Computed values

Compound; Symmetry; Functional; Remark; Enthalpy of mixing ΔH_mix from the Cm end members Ga2AlBP4 and In2AlBP4 [meV per atom]
InGaAlBP4; Cm; DFT-LDA; doubtful: it includes the strain energy of another functional's geometry; 4.634